Calculated properties

hexagonal GaN, Fe in an interstitial position, q = +1, spin state 2S = 3
functional: HSE06 hybrid DFT
Fe–N distance to the 3 nearest N neighbors: 2.10 Å
force constant k of the Fe–N stretch (3 nearest N atoms): 6.5 eV/Å²
Fe–Ga distance to the 3 nearest Ga neighbors: 2.28 Å
force constant k of the Fe–Ga stretch (3 nearest Ga atoms): 9.5 eV/Å²
iron–nitrogen separation for the 4th to 6th closest neighbouring nitrogen atoms: 2.49 Å
Fe–N stretching force constant for the 4th to 6th nearest N atoms: 1.1 eV/Å²